Computed values

HSE run on Ag2CdGeS2Se2 (space group Fmm2), at the lattice parameters of Ag2CdSiS2Se2 finished: theoretical band gap = 1.25 eV
RS-DDH run on Rb2SnCl4Br2 (space group I4/mmm) finished: theoretical band gap = 4.58 eV